Computed values

* TlCu3O2 in P-3m1: r²SCAN volume 16.2 A^3/atom
* K₂PdI₄ in No. 123: HSE06 computed smallest direct gap 1.92 eV
* N3S4Cl in Fmm2: r2SCAN+D4 density 2.08 g/cm^3, energy above the lowest-energy combination of other phases 413 meV per atom
* Lu₂O₂S in No. 164: r²SCAN density 8.95 g/cm^3, energy above the lowest-energy combination of other phases -96 meV per atom, atomization energy per atom 6.92 eV atom⁻¹; vs expt.: density = 9.02 g/cm³ (hexagonal)
* Ca₂BeCrN₄ in No. 82: r2SCAN+rVV10 density 3.47 g/cm^3, energy above the lowest-energy combination of other phases 161 meV per atom, atomization energy per atom 4.92 eV atom⁻¹
* UAsTe in I4/mmm: r2SCAN+rVV10 density 9.59 g/cm^3, energy above the lowest-energy combination of other phases -53 meV per atom, atomization energy per atom 4.85 eV atom⁻¹, electronic DOS g(E_F) 0.54 per eV per atom; vs expt.: density = 9.836 g/cm³ (UGeTe type, X-ray diffraction)
* Ca₃Mn₃SnGe₂ in No. 129: PBE total magnetic moment per atom 0.00 μB per atom
* Rb₂PbBi₂ in No. 72: PBE enthalpy of formation -0.20 eV atom⁻¹
* Cu2ZrBr6 in P-3: optB86b-vdW enthalpy of formation -0.87 eV atom⁻¹
* CsRhP in No. 129, ISPIN = 1: r2SCAN+rVV10 enthalpy of formation -0.73 eV atom⁻¹
* AgSbTe in No. 62: r2SCAN+rVV10 enthalpy of formation -0.01 eV atom⁻¹
* quartz-type GeO₂: PBE density 4.02 g/cm^3, energy above the lowest-energy combination of other phases 6 meV per atom, atomization energy per atom 4.91 eV atom⁻¹; vs expt.: density = 4.2797 g/cm³ (quartz form, X-ray), cohesive energy = 4.9094 eV per atom (hexagonal, 0 K)
* HoTl in Pm-3m: PBE enthalpy of formation -0.33 eV atom⁻¹
* Ni₂TiO₄ in No. 65: r²SCAN enthalpy of formation -2.01 eV atom⁻¹
* LuMn₂O₅(OH) in No. 8: r²SCAN total magnetic moment per atom 0.00 μB per atom
* KVMoO₆ in No. 62: r²SCAN density 3.71 g/cm^3, energy above the lowest-energy combination of other phases 8 meV per atom, atomization energy per atom 5.48 eV atom⁻¹